First-principles data

* tetragonal GeF$_{2}$ in I-4: r2SCAN+rVV10 net magnetic moment μ 0.00 Bohr magnetons per atom
* LiCa2YO4 in Fmm2: HSE06 hybrid DFT computed E$_{g}$ 5.71 eV